Simulation summary

With DFT (PBEsol), we obtain for Ga<sub>2</sub>GeS (#166) an incompressibility of 70 GPa.

With PET-OMAD-S (machine-learned potential), we obtain for Nb<sub>2</sub>ZrSi<sub>2</sub> (#127) an incompressibility of 157 GPa.